Computed values

Q: What does DFT (r2SCAN) give for orthorhombic Pd-Au-Sn compound Pd14AuSn (space group #38)?
A: The magnetization is 0.14 T and the spin polarization of the density of states at the Fermi level is -56 %.

Q: What does DFT (r2SCAN) give for hexagonal Hf-Pd-In compound HfPdIn (space group #189)?
A: The Pd–In nearest-neighbor distance is 2.68 angstrom and the Hf–Pd nearest-neighbor distance is 2.90 angstrom.